Simulation summary

According to r2SCAN, Hf4TaMo7 [R-3m] has a magnetic moment of 0.00 μB per atom.

At the r2SCAN+rVV10 level, MgSb2Se2S2 [No. 186] shows a magnetic moment of 0.00 μB per atom.

According to r2SCAN+rVV10, the (010) surface of InSiAs [No. 44] has an ionization energy of 4.59 eV.

At the HSE06 level, MgTeSe [Pmn21] shows a calculated band gap of 1.20 eV.

At the r2SCAN level, CoAl(BO3)2 [No. 155] shows a volume of 7.9 Å³ per atom.

At the an independent-particle absorption spectrum (r2SCAN+rVV10, shifted to HSE06's gap) level, Mg2Zn5Al2O14H14Br4Cl2F4 [No. 1] shows a calculated height of the onset of absorption above the band gap of 0.44 eV and a birefringence at 589 nm of 0.589.

At the r2SCAN level, Pd3Zn4 [Immm] shows a formation energy of -0.52 eV per atom.

At the r2SCAN level, Ta2SiO6 [No. 136] shows a density of 8.72 g/cm³, an energy above competing phases of 93 meV/atom and a cohesive energy of 7.04 eV/atom.

At the r2SCAN level, CdIr2Se4 [No. 227] shows a Young's modulus of 99 GPa.

At the r2SCAN level, Sr8Zr3TiGe4O24 [No. 221] shows a shear modulus of 113 GPa and a Young's modulus of 282 GPa.

According to Boltzmann equation in PET-OMat, on a structure that the potential relaxed and DFT didn't, KNiAlP2O8 [R3] (temperature: 300) has a share of the lattice thermal conductivity that is tunnelling between modes at 300 K by the Boltzmann equation in a learned potential of 17.61 %, a share of the heat-carrying phonons' scattering that is by four-phonon collisions at 300 K by the Boltzmann equation in a learned potential of 11.0 %, a free path beyond which half of the heat is carried at 300 K by the Boltzmann equation in a learned potential of 4.0 nm, a lattice thermal conductivity along a at 300 K by the Boltzmann equation in a learned potential of 2.43 W/(m K), a lattice thermal conductivity along b at 300 K by the Boltzmann equation in a learned potential of 2.43 W/(m K) and a lattice thermal conductivity along c at 300 K by the Boltzmann equation in a learned potential of 0.42 W/(m K).

According to vdW-DF-cx, MgAs2Te2Se2 [No. 166] has a volume of 24.9 Å³ per atom.

At the r2SCAN level, Bi2HgO4 [C2/m] shows an electronic permittivity by r2SCAN of 5.78.

According to r2SCAN, PtAg3 [No. 221] has a bulk modulus of 137 GPa.

According to r2SCAN, the (112) surface of Co2NiPt [P42/mmc] has a work function of 5.02 eV.

According to r2SCAN+rVV10, Tl2NiAs4Se8 [No. 2] has a magnetic moment of 0.00 μB per atom.